Calculated properties

Formula	System	Functional	Remark	Migration barrier of the F_Cu–V_Cu complex in the [-101] direction [eV]	Migration barrier of the F_Cu–V_Cu complex in the [1-21] direction [eV]	Fluorine interstitial migration energy in the [-101] direction [eV]	Fluorine interstitial migration energy in the [1-21] direction [eV]
F diffusion along the Cu(111)/Ru(0001) coincidence interface	13:12 surface cells in registry, relative rotation 16.1°, ruthenium strained by -2.7% and -2.7%	DFT (r2SCAN)	this method missed its lab check; an idealized interface	1.28	1.28	0.63	0.63